CuSSe [Pca21, No. 29] by PBE → formation energy per atom -0.08 eV/atom